1. amorphous InGaZnO4 of low density (5.24 g/cm³), O atom (bonded to 2 In and 1 Zn at 1.97 to 2.10 Å), defect-free, quenched sample 4: LAK on r2SCAN geometries (remark: such values missed their lab check; a learned potential made the glass; the sign means little, as η is near 1) ¹⁷O quadrupolar coupling constant C_Q 4.26 MHz